First-principles data

[GGA-PBEsol] C₂Mg₂Sc₃Sn₂Ti [Fmmm]: density of electronic states g(E) within roughly 0.4 eV on either side of the Fermi level = 0.357 states/eV per atom, shear modulus (VRH average) = 83.80 GPa, isotropic Young's modulus in the Voigt–Reuss–Hill (VRH) scheme = 198.4 GPa, highest zone-center phonon frequency of the computed cell = 600.3 cm^-1, E_mix (ref. MgSc₂CSn and MgTi₂CSn, both P4/mmm) = 9.542 meV per atom, Hill-averaged Poisson ratio = 0.184
[GGA-PBEsol] BaSrFe₂C₆ (barium strontium iron carbide) [Fm3̄m], at the lattice parameters of BaSrFe₂O₆ (remark: without LO-TO splitting): highest Γ-point phonon frequency = 716 cm^-1